Computed values

OH-terminated amorphous HfO2 (6.7 OH nm⁻²), reaction Hf(NMe2)4 → HfC8H24N4(H)* (in which the surface's O-H bond parts, with what it took from the surface in brackets; Hf(NMe2)4 = tetrakis(dimethylamido)hafnium) at a full inhibitor layer of p-toluidine (bound by toluidine + OH* → C7H8N* + H2O; 4.2 per nm²), 1.19 nm² supercell | HSE06-D3(BJ)//r²SCAN+rVV10 (remark: not checked against measurements; a higher saddle may lie on the way; one patch of a glass that a learned potential made) | ΔE‡ relative to the separated reactants: 2.53 eV | ΔE‡ (from the adsorbed state): 3.24 eV
bare (100) face of TiN, reaction Mo(MeCp)(CO)2(NO) → O* + C8H7MoNO2* (Mo(MeCp)(CO)2(NO) = dicarbonyl(methylcyclopentadienyl)(nitrosyl)molybdenum) at a full inhibitor layer of aniline (bound by aniline → C6H6N* + ½ H2; 4.5 per nm²), less one molecule per cell,, at a gas pressure of 10 Pa, in a 1.78 nm² simulation cell | transition-state theory on rev-vdW-DF2//r²SCAN+rVV10 (remark: not checked against measurements; from a constrained structure, not a true saddle; its electronic state is in doubt; other bonds change too; the top may be a constrained point on the way into the layer; with estimated vibrations) | common logarithm of the net per-site reaction rate in s⁻¹ at 150 °C, competition from other reactions ignored: -3.6 | common logarithm of the net per-site reaction rate in s⁻¹ at 250 °C, competition from other reactions ignored: -3.3 | common logarithm of the net per-site reaction rate in s⁻¹ at 350 °C, competition from other reactions ignored: -3.1